[r2SCAN meta-GGA] Mg3VO4 (space group Cmm2): volume = 9.4 Å³ per atom
[r2SCAN meta-GGA] La3MoN5 (space group P4/ncc), no spin: energy of formation = -1.41 eV per atom